DFT results

At the DFT (r2SCAN) level, ZrPtZn2 (space group F-43m) shows a states at Fermi level with spin-orbit coupling of 0.40 per eV per atom and a cohesive energy with spin-orbit coupling of 4.07 eV/atom. According to DFT (r2SCAN), In3HgBa (space group I4mm) has a states at Fermi level with spin-orbit coupling of 0.36 per eV per atom. At the DFT (r2SCAN) level, CaSc2Au3 (space group P4/mmm) shows a states at Fermi level with spin-orbit coupling of 0.54 per eV per atom. At the DFT (r2SCAN) level, NiRu2Ir6 (space group C2/m) shows a states at Fermi level with spin-orbit coupling of 0.90 per eV per atom and a cohesive energy with spin-orbit coupling of 6.14 eV/atom. At the DFT (r2SCAN) level, Ir2RuMg2Sc5 (space group P4/mbm) shows a states at Fermi level with spin-orbit coupling of 0.87 per eV per atom and a cohesive energy with spin-orbit coupling of 4.77 eV/atom. According to DFT (r2SCAN), Al3Au6Eu2 (space group R-3c) has a states at Fermi level with spin-orbit coupling of 0.71 per eV per atom. According to DFT (r2SCAN), ThRuOsGe2 (space group I-4m2) has a states at Fermi level with spin-orbit coupling of 0.47 per eV per atom. At the DFT (r2SCAN) level, ThBi2Ba3O9 (space group P-3m1) shows a states at Fermi level with spin-orbit coupling of 0.03 per eV per atom. At the DFT (r2SCAN) level, Nb4C2BiS (space group P-6m2) shows a states at Fermi level with spin-orbit coupling of 0.46 per eV per atom. At the r2SCAN+rVV10 level, PtLa4SeS2 (space group P2/m) shows a states at Fermi level with spin-orbit coupling of 0.60 per eV per atom. At the DFT (r2SCAN) level, Mg2Ag2Au3 (space group C2/m) shows a states at Fermi level with spin-orbit coupling of 0.25 per eV per atom. At the DFT (r2SCAN) level, YMgSn (space group I4/mmm) shows a states at Fermi level with spin-orbit coupling of 0.33 per eV per atom.